DFT results

A substitutional Sn impurity at the In site in Ga1 In1 O4 Zn1 [P2/m, no. 10] (Ga and Zn ordered in rows, charge +1, on the In site with 6 O at 2.17 to 2.23 Å, atom: In with 6 O at 2.15 to 2.21 Å, 3.3 Å from the defect) was studied in r2SCAN ΔSCF (remark: such values missed their lab check, which had only other elements), where its In 3d BE shift referenced to the same crystallographic site in the pristine host equals 0.43 eV, its ΔEB(In 3d) relative to the perfect-crystal In site average equals 0.41 eV, its In 3d initial-state CLS vs. the equivalent site in defect-free bulk equals 0.43 eV and its screening contribution to the In 3d binding-energy shift with respect to the corresponding site in the pristine crystal equals 0.00 eV.

An In atom (neighbours O at 2.11, 2.11, 2.20, 2.21, 2.27 and 2.38 Å; nearest metal In at 3.30 Å; 2.59 Å from the defect) at interstitial H (charge +1; as a hydroxyl; nearest metals In at 2.3 Å, In at 2.6 Å, Zn at 2.6 Å, In at 2.6 Å and In at 2.8 Å) in amorphous In-Ga-Zn oxide (In:Ga:Zn = 4:1:1) was studied in LAK ΔSCF on r2SCAN geometries (remark: not checked against measurements; a learned potential made the glass; without the cell's charged background, about 0.2 eV higher per unit of positive charge), where its core-electron binding energy shift ΔCEBE of In 3d from the In mean in the defect-free film equals -0.20 eV.

An In atom (neighbours O at 2.12, 2.12, 2.14, 2.16, 2.29 and 2.36 Å; nearest metal Ga at 3.05 Å; 3.98 Å from the defect) at an O vacancy (charge +2; the missing O was bonded to 2 In and 2 Ga; nearest metals In at 2.2 Å, Ga at 2.4 Å, In at 2.5 Å, Ga at 2.6 Å and Ga at 3.4 Å) in amorphous In-Ga oxide (In:Ga = 3:1) was studied in r2SCAN ΔSCF (remark: not checked against measurements; a learned potential made the glass; includes a lasting rearrangement of the glass; without the cell's charged background, about 0.2 eV higher per unit of positive charge), where its core-electron binding energy shift ΔCEBE of In 3d from the In mean in the defect-free film equals -0.08 eV.

Within LAK ΔSCF on r2SCAN geometries, an In atom (with a share of the trapped electrons; neighbours O at 2.10, 2.10, 2.19 and 2.21 Å; nearest metal In at 2.78 Å; 2.6 Å from the defect) at an O vacancy holding one H (charge -1; as H on metal; the missing O was bonded to 3 In and 1 Zn; nearest metals Zn at 1.9 Å, In at 2.2 Å, In at 2.6 Å, In at 3.1 Å and Zn at 3.7 Å) in amorphous multicomponent oxide with In, Ga and Zn cations in a mole ratio of 1:1:2 (remark: not checked against measurements; a learned potential made the glass; metals trap two of the electrons, and in HSE06 such forms are almost never as stable as charge +1; includes a lasting rearrangement of the glass; without the cell's charged background, about 0.2 eV higher per unit of positive charge) is found to have a core-electron binding energy shift ΔCEBE of In 3d from the In mean in the defect-free film of -0.04 eV.

Within r2SCAN ΔSCF, an In atom (neighbours O at 2.13, 2.13, 2.24, 2.30 and 2.37 Å; H at 1.88 Å; nearest metal In at 3.15 Å; 1.88 Å from the defect) at an O vacancy holding one H (charge +1; as H on metal; the missing O was bonded to 2 In and 1 Ga; nearest metals In at 1.8 Å, In at 2.0 Å, Ga at 2.8 Å, In at 3.6 Å and Ga at 3.7 Å) in amorphous In-Ga-O with In:Ga = 1:1 (remark: not checked against measurements; a learned potential made the glass; includes a lasting rearrangement of the glass; without the cell's charged background, about 0.2 eV higher per unit of positive charge) is found to have a core-electron binding energy shift ΔCEBE of In 3d from the In mean in the defect-free film of -0.15 eV.

An In atom (neighbours O at 2.08, 2.11, 2.21, 2.22 and 2.32 Å; nearest metal Zn at 3.19 Å; 2.2 Å from the defect) at an O vacancy (charge +2; the missing O was bonded to 3 In; nearest metals In at 2.2 Å, In at 2.2 Å, In at 2.7 Å, In at 3.4 Å and In at 3.6 Å) in amorphous multicomponent oxide with In, Ga and Zn cations in a mole ratio of 3:1:1 was studied in LAK ΔSCF on r2SCAN geometries (remark: not checked against measurements; a learned potential made the glass; includes a lasting rearrangement of the glass; without the cell's charged background, about 0.2 eV higher per unit of positive charge), where its core-electron binding energy shift ΔCEBE of In 3d from the In mean in the defect-free film equals 0.33 eV.

An In atom (with a share of the trapped electrons; neighbours O at 2.10, 2.18, 2.19 and 2.25 Å; nearest metal In at 2.83 Å; 3.87 Å from the defect) at interstitial H (charge -1; as a hydroxyl; nearest metals In at 2.6 Å, In at 2.7 Å, In at 2.8 Å, In at 2.8 Å and In at 3.1 Å) in amorphous In2O3 was studied in LAK ΔSCF on r2SCAN geometries (remark: not checked against measurements; a learned potential made the glass; it may ionize in a larger cell; metals trap two of the electrons, and in HSE06 such forms are almost never as stable as charge +1; includes a lasting rearrangement of the glass; without the cell's charged background, about 0.2 eV higher per unit of positive charge), where its core-electron binding energy shift ΔCEBE of In 3d from the In mean in the defect-free film equals -0.36 eV.